Simulation summary

| compound | case | method | remark | H(298 K) − ΣH(free reactants, 298 K) [kJ/mol] |
|---|---|---|---|---|
| gas-phase adduct of Al(C₂H₅)F₂ with HF preceding protonolysis to AlF₃ and C₂H₆ | in the singlet electronic state | r2SCAN-D4//ωB97X-D3(BJ) | not checked against measurements | -59.0 |
| product complex of the gas-phase protolysis Ni(CH2CHCH2)Cp + CH3C(O)OH → Ni(CH3C(O)O)Cp + CH3CHCH2 | in the singlet electronic state | r2SCAN-D4//ωB97X-D3(BJ) | not checked against measurements | -55.1 |
| RhF₅···SiCl₃F product complex formed by gas-phase abstraction from RhF₆ by SiCl₃ | triplet multiplicity | PW6B95-D3(BJ)//ωB97X-D3(BJ) | not checked against measurements | -520.5 |
| the reactant complex of the gas-phase ligand exchange Mo(CH3)F5 + Al(CH3)3 → Mo(CH3)2F4 + Al(CH3)2F | singlet | ωB97M-V//ωB97X-D3(BJ) | not checked against measurements | -38.7 |